crystal & space group & system & functional & remark & result & experiment \\
\hline
P3 W2 & No. 12 & - & r2SCAN meta-GGA & - & volumetric mass density 9.827 g/cm³; mean NN distance 2.383 Å; a-axis length 12.72 Å; lattice parameter b 3.221 Å; lattice parameter c 9.256 Å; conventional-cell β 124.8 ° & - \\
Co1 Cu1 Pd2 Sn4 & No. 156 & - & r2SCAN meta-GGA & - & volumetric mass density 8.926 g/cm³; mean NN distance 2.608 Å; a-axis length 4.051 Å; lattice parameter c 10.61 Å; average nearest-neighbor distance at the 8-coordinate Pd site 2.734 Å & - \\
Be1 Hg3 Te4 & No. 160 & - & DFT (PBEsol) & - & volumetric mass density 7.406 g/cm³; mean NN distance 2.672 Å; a-axis length 4.452 Å; lattice parameter c 43.95 Å; average nearest-neighbor distance at the 4-coordinate Be site 2.586 Å & - \\
Cu1 Pt1 Sn6 & No. 148 & - & DFT (PBEsol) & - & volumetric mass density 8.590 g/cm³; mean NN distance 2.628 Å; a-axis length 6.364 Å; lattice parameter c 16.05 Å; average nearest-neighbor distance at the 6-coordinate Cu site 2.623 Å & - \\
La1 Sb2 & No. 129 & - & DFT (PBEsol) & - & volumetric mass density 7.240 g/cm³; mean NN distance 3.201 Å; a-axis length 4.518 Å; lattice parameter c 8.594 Å; average nearest-neighbor distance at the 9-coordinate La site 3.300 Å & - \\
Ba1 Br2 H4 O2 & No. 12 & - & DFT (PBEsol) & - & volumetric mass density 2.624 g/cm³; mean NN distance 1.458 Å; lattice parameter c 4.877 Å; conventional-cell β 115.6 °; average nearest-neighbor distance at the 2-coordinate Ba site 2.621 Å & Ba1 Br2 H4 O2 (C2/c): density = 3.69 g/cm³ (293 K) \\
Hf1 Ir1 Sb1 & No. 111 & - & r2SCAN meta-GGA & - & volumetric mass density 12.76 g/cm³; mean NN distance 2.735 Å; a-axis length 6.413 Å; lattice parameter c 6.234 Å & - \\
HfSnS3Se & Pm & - & r²SCAN+D3(BJ) & - & volumetric mass density 5.548 g/cm³; mean NN distance 2.557 Å; a-axis length 6.017 Å; lattice parameter b 3.668 Å; lattice parameter c 6.409 Å; conventional-cell β 91.18 ° & - \\
KNiGaF6 & P312 & - & r2SCAN meta-GGA & - & volumetric mass density 3.498 g/cm³; mean NN distance 2.001 Å; a-axis length 5.204 Å; lattice parameter c 5.698 Å; average nearest-neighbor distance at the 4-coordinate Ni site 2.007 Å & - \\
ordered Mg0.5Cd0.5S0.75Se0.25 & No. 5 & - & HSE06 hybrid DFT & - & volumetric mass density 3.741 g/cm³; mean NN distance 2.492 Å; a-axis length 11.63 Å; lattice parameter b 11.70 Å; lattice parameter c 8.249 Å; conventional-cell β 134.8 ° & - \\
Cu1 Pt7 & No. 225 & +2% biaxial strain parallel to (001) & r2SCAN meta-GGA & - & volumetric mass density 19.64 g/cm³; mean NN distance 2.755 Å; smallest first-neighbour distance of copper 2.755 Å; longest Cu bond length in the first coordination shell 2.817 Å; ε⊥ (normal to the (001) plane) -2.556 % & unstrained Cu1 Pt7 (kitagohaite, Ca7Ge type, Fm-3m): density = 19.958 g/cm³ (calculated from X-ray cell) \\
Co5 W1 & No. 65 & - & r2SCAN meta-GGA & - & volumetric mass density 11.73 g/cm³; mean NN distance 2.464 Å; a-axis length 3.521 Å; lattice parameter b 10.84 Å; lattice parameter c 3.548 Å; average nearest-neighbor distance at the 12-coordinate Co site 2.513 Å & - \\
Co1 La2 Sn1 & No. 62 & - & DFT (PBEsol) & - & volumetric mass density 7.068 g/cm³; mean NN distance 2.689 Å; a-axis length 8.487 Å; lattice parameter b 4.280 Å; lattice parameter c 11.78 Å; average nearest-neighbor distance at the 9-coordinate Co site 2.810 Å & - \\
Co5 Cr1 & No. 189 & - & r2SCAN meta-GGA & doubtful & volumetric mass density 8.743 g/cm³; mean NN distance 2.463 Å; a-axis length 4.363 Å; lattice parameter c 3.994 Å; average nearest-neighbor distance at the 12-coordinate Co site 2.492 Å & - \\
RhAg7 & Fm-3m & - & DFT (PBEsol) & - & volumetric mass density 11.01 g/cm³; mean NN distance 2.839 Å; a-axis length 8.030 Å; average nearest-neighbor distance at the 12-coordinate Rh site 2.839 Å & - \\
Pt1 Sn1 Zn2 & No. 36 & - & r2SCAN meta-GGA & - & volumetric mass density 10.26 g/cm³; mean NN distance 2.614 Å; a-axis length 3.912 Å; lattice parameter b 8.874 Å; lattice parameter c 8.292 Å; d_avg (Zn site to first-shell neighbours) 3.014 Å & - \\
Ag2 Al1 Sb1 Se4 & No. 67 & - & r2SCAN meta-GGA & - & volumetric mass density 6.384 g/cm³; mean NN distance 2.667 Å; a-axis length 7.910 Å; lattice parameter b 11.34 Å; lattice parameter c 7.890 Å; average nearest-neighbor distance at the 6-coordinate Al site 2.688 Å & - \\
ordered Zn0.2Hg0.8Se0.4Te0.6 & No. 119 & - & DFT (PBEsol) & - & volumetric mass density 7.551 g/cm³; mean NN distance 2.683 Å; a-axis length 4.444 Å; lattice parameter c 31.38 Å; average nearest-neighbor distance at the 4-coordinate Zn site 2.648 Å & - \\
InGa6N7 & R3m & - & r2SCAN meta-GGA & - & volumetric mass density 6.235 g/cm³; mean NN distance 1.955 Å; a-axis length 3.232 Å; lattice parameter c 55.74 Å; average nearest-neighbor distance at the 4-coordinate N site 1.985 Å & - \\
Ag1 Ga2 La1 Mg1 & No. 119 & - & r2SCAN meta-GGA & - & volumetric mass density 6.299 g/cm³; mean NN distance 2.733 Å; a-axis length 4.375 Å; lattice parameter c 11.31 Å; average nearest-neighbor distance at the 5-coordinate Ga site 2.659 Å & - \\
C15 NbCo2 & No. 227 & +3% uniaxial strain parallel to [001] & r2SCAN meta-GGA & - & volumetric mass density 9.327 g/cm³; mean NN distance 2.475 Å; smallest first-neighbour distance of cobalt 2.337 Å; longest Co bond length in the first coordination shell 2.383 Å; ⟨ε⊥⟩ -0.903 % & - \\
Mo5 Nb1 Ru4 & No. 123 & - & r2SCAN meta-GGA & - & volumetric mass density 10.62 g/cm³; mean NN distance 2.674 Å; a-axis length 3.219 Å; lattice parameter c 14.73 Å; average nearest-neighbor distance at the 8-coordinate Ru site 2.699 Å & - \\
Hg5 Pt3 & No. 65 & - & r2SCAN meta-GGA & - & volumetric mass density 17.49 g/cm³; mean NN distance 2.854 Å; a-axis length 7.754 Å; lattice parameter b 8.769 Å; lattice parameter c 4.435 Å; average nearest-neighbor distance at the 12-coordinate Hg site 3.014 Å & - \\
Br6 K1 Tc1 & No. 148 & - & r2SCAN meta-GGA & - & volumetric mass density 3.968 g/cm³; mean NN distance 2.582 Å; a-axis length 6.890 Å; lattice parameter c 18.82 Å; average nearest-neighbor distance at the 6-coordinate Tc site 2.474 Å & - \\
Ag2 Cu1 In2 Pd1 & No. 156 & - & r2SCAN meta-GGA & - & volumetric mass density 9.860 g/cm³; mean NN distance 2.774 Å; a-axis length 4.587 Å; lattice parameter c 5.687 Å; average nearest-neighbor distance at the 14-coordinate Pd site 2.998 Å & - \\
Al1 Fe1 Pt1 & No. 194 & - & r2SCAN meta-GGA & - & volumetric mass density 10.95 g/cm³; mean NN distance 2.532 Å; a-axis length 4.303 Å; lattice parameter c 5.258 Å; average nearest-neighbor distance at the 14-coordinate Fe site 2.785 Å & - \\
Co2 Mo1 Ni3 & No. 187 & - & DFT (PBEsol) & - & volumetric mass density 9.490 g/cm³; mean NN distance 2.460 Å; a-axis length 2.548 Å; lattice parameter c 12.13 Å; average nearest-neighbor distance at the 12-coordinate Ni site 2.525 Å & - \\
Ga1 Lu4 Zn3 & No. 123 & - & r2SCAN meta-GGA & - & volumetric mass density 9.620 g/cm³; mean NN distance 2.999 Å; a-axis length 3.466 Å; lattice parameter c 13.88 Å; d_avg (Zn site to first-shell neighbours) 3.154 Å & - \\
Co3 Rh5 & No. 123 & - & DFT (PBEsol) & - & volumetric mass density 11.59 g/cm³; mean NN distance 2.544 Å; a-axis length 2.629 Å; lattice parameter c 14.33 Å; average nearest-neighbor distance at the 12-coordinate Rh site 2.612 Å & - \\
Be3 Hg1 S3 Se1 & No. 25 & - & r2SCAN meta-GGA & - & volumetric mass density 4.742 g/cm³; mean NN distance 2.199 Å; a-axis length 3.619 Å; lattice parameter b 3.620 Å; lattice parameter c 10.77 Å; average nearest-neighbor distance at the 4-coordinate Hg site 2.540 Å & - \\
RuPdPt6Ge4 & Pm & - & DFT (PBEsol) & - & volumetric mass density 15.47 g/cm³; mean NN distance 2.479 Å; a-axis length 5.882 Å; lattice parameter b 3.970 Å; lattice parameter c 7.669 Å; conventional-cell β 90.82 ° & - \\
As2 Cs1 H1 Mo1 O9 & No. 14 & - & r2SCAN meta-GGA & - & volumetric mass density 3.761 g/cm³; mean NN distance 1.680 Å; a-axis length 6.482 Å; lattice parameter b 14.74 Å; conventional-cell β 100.1 ° & - \\